Computed values

According to SevenNet-l3i5 (machine-learned potential), substitutional B on the P site (B_P) (site 4 of 4) in beta-ZnP₂ in P2₁/c (1 out of 16) has a ΔE_sub of 0.85 eV.
At the hybrid DFT (HSE06) level, LiAg3Cd2Ge2Se6Te2 in P1 shows a crystal density of 5.389 g/cc, an average nearest-neighbor distance of 2.503 Å, a unit cell dimension a of 7.439 Å, a b of 7.534 Å, a lattice parameter c of 8.390 Å and an average distance between Li and its 4 nearest neighbours of 2.603 Å.